With EAM (force field), we obtain for TiWCu in P4/nmm (+3.6% isotropic strain within the (110) plane) an energy relative to the unstrained structure of 29.78 meV atom⁻¹ and a mean biaxial stress (tension positive) of 7.968 GPa. With r²SCAN, we obtain for ordered Mg0.2Cd0.2Zn0.6S in R3m (+1% strain applied along the [1-100] axis) an energy relative to the unstrained structure of 0.495 meV atom⁻¹ and a σ (uniaxial, tension positive) of 0.747 GPa. Calculations on B3P2Sb in P3m1 (-0.75% isotropic strain within the (0001) plane) with PET-OMat-S (machine-learned potential) yield an energy relative to the unstrained structure of 1.579 meV atom⁻¹ and a mean biaxial stress (tension positive) of -2.455 GPa. Calculations on CaGaAlSe2S2 in P2_1 (-0.8% isotropic strain within the (010) plane) with GGA-PBEsol yield an energy relative to the unstrained structure of 1.024 meV atom⁻¹ and a mean biaxial stress (tension positive) of -0.849 GPa. Calculations on CaPdF6 in Fm-3m (+3% isotropic strain within the (111) plane) with r2SCAN+D3(BJ) yield an energy relative to the unstrained structure of 3.964 meV atom⁻¹ and a mean biaxial stress (tension positive) of 1.221 GPa. With PET-MAD-S 1.6 (machine-learned potential), we obtain for B3N2P in I-4m2 (+1.5% isotropic strain within the (110) plane) an energy relative to the unstrained structure of 6.646 meV atom⁻¹ and a mean biaxial stress (tension positive) of 9.120 GPa. Calculations on Ti2Sn3S7Se3 in P3m1 (+1.5% uniaxial strain along [11-20]) with PET-OMAD-S+D3(BJ) (machine-learned potential) yield an energy relative to the unstrained structure of 1.669 meV atom⁻¹ and a σ (uniaxial, tension positive) of 1.707 GPa. With r2SCAN+D4, we obtain for InAl3AsSb3 in Cm (+2% biaxial strain in the (001) plane) an energy relative to the unstrained structure of 7.075 meV atom⁻¹ and a mean biaxial stress (tension positive) of 1.944 GPa. With PET-OMAD-S (machine-learned potential), we obtain for SiO2 in P6322 (+2.4% uniaxial strain along [0001], other dimensions held) an energy relative to the unstrained structure of 6.432 meV atom⁻¹ and a σ (uniaxial, tension positive) of 5.364 GPa. With r²SCAN, we obtain for thortveitite-type In2Si2O7 (-0.8% strain applied along the [010] axis) an energy relative to the unstrained structure of 0.339 meV atom⁻¹ and a σ (uniaxial, tension positive) of -1.128 GPa. Calculations on Ag2CdSiSSe3 in Cm (+2% isotropic strain within the (001) plane) with DFT-LDA yield an energy relative to the unstrained structure of 3.087 meV atom⁻¹ and a mean biaxial stress (tension positive) of 1.056 GPa. Calculations on Sc2AlN3 in C2/m (+0.75% shear strain between [010] and [100]) with r2SCAN+rVV10 yield an energy relative to the unstrained structure of 0.264 meV atom⁻¹ and a shear component of the stress tensor of 1.088 GPa. With GGA-PBEsol, we obtain for BaCu2O2 in I4_1/amd (shear strain of +4.5% between the [001] and [100] directions) an energy relative to the unstrained structure of 1.735 meV atom⁻¹ and a shear component of the stress tensor of 0.778 GPa. Calculations on LaY3Pd4O10 in Pm (-2.4% isotropic strain within the (001) plane) with PET-MAD-S 1.6 (machine-learned potential) yield an energy relative to the unstrained structure of 11.51 meV atom⁻¹ and a mean biaxial stress (tension positive) of -6.182 GPa. With r²SCAN, we obtain for hexagonal-diamond Ge in P6_3/mmc ((11-20) in-plane biaxial strain of +2.4%, no out-of-plane cell relaxation) an energy relative to the unstrained structure of 13.93 meV atom⁻¹ and a mean biaxial stress (tension positive) of 3.866 GPa. Calculations on MgGeO3 in P2_1/m (+1.2% isotropic strain within the (001) plane) with SevenNet-0+D3(BJ) (machine-learned potential) yield an energy relative to the unstrained structure of 2.409 meV atom⁻¹ and a mean biaxial stress (tension positive) of 2.646 GPa.